{"formula": "TiIrGe", "sg": "P-6m2", "case": "(11-20) surface, 10.6 Å film", "xc": "WC", "vacuum work function [eV]": 4.61}
{"formula": "CaNiIn4", "sg": "Cmcm", "case": "(110) surface, 4.2 Å film", "xc": "LDA", "vacuum work function [eV]": 4.07}
{"formula": "Fe2GeO5", "sg": "Cmcm, no. 63", "case": "(001) surface plane, film thickness 4.7 Å", "xc": "r2SCAN", "vacuum work function [eV]": 5.71}
{"formula": "Mg3HfNi4", "sg": "P4/mmm, no. 123", "case": "(110) surface plane, film thickness 8.7 Å", "xc": "HSE06", "vacuum work function [eV]": 3.90}
{"formula": "Mg2YCu2Ge2", "sg": "R-3m, no. 166", "case": "(11-20) surface plane, film thickness 4.2 Å", "xc": "r2SCAN", "vacuum work function [eV]": 3.90}
{"formula": "Ru2Co2NiAl5", "sg": "Amm2, no. 38", "case": "(010) surface plane, film thickness 6.1 Å", "xc": "PBEsol", "vacuum work function [eV]": 4.84}
{"formula": "orthogersdorffite (nickel arsenide sulfide)", "case": "(010) surface plane, film thickness 16.8 Å", "xc": "HSE06", "vacuum work function [eV]": 5.11}
{"formula": "TaAl", "sg": "I41/amd", "case": "(110) surface, 11.1 Å film", "xc": "optB88-vdW", "vacuum work function [eV]": 4.24}